Calculations on Ti2PbC (space group P63/mmc) ((0001) top surface, current along [11-20], single crystal with fully diffuse surfaces) with r2SCAN + a Boltzmann size-effect model (remark: not checked against measurements; its bulk resistivity comes from a calculation that missed its lab check) yield a square-wire resistivity at 295 K (5 nm wide) of 29.5 μΩ cm, a square-wire resistivity at 295 K (10 nm wide) of 21.9 μΩ cm and a square-wire resistivity at 295 K (20 nm wide) of 18.1 μΩ cm.